When Mg2GeSiO6 [R3] (+1% isotropic strain within the (0001) plane) is calculated with PBEsol, the hole conductivity effective mass (directional harmonic mean) is 2.334 m_e, the strain energy is 2.770 meV per atom and the average in-plane stress (tensile positive) is 4.886 GPa.

We ran r2SCAN on TiCo2Ni [P4/mmm] (-0.8% biaxial strain in the (100) plane) (remark: doubtful) and found that its density of electronic states g(E) within roughly 0.2 eV on either side of the Fermi level is 0.617 states/eV per atom, its Fermi velocity averaged over the Fermi surface is 2.922 10⁵ m/s, its spin polarisation of the electronic states near the Fermi level is -86.25 % and its maximum site-projected spin moment is 1.234 μB.